| Crystal | Symmetry | Case | Functional | Static dielectric constant |
|---|---|---|---|---|
| ordered Ga0.5Sc0.5N | P3m1 | lattice parameters set to GaAlN2 values | PBE | 10.9 |
| ScInGa2O6 | R3 | +2.4% biaxial strain in the (0001) plane | PBE | 20.0 |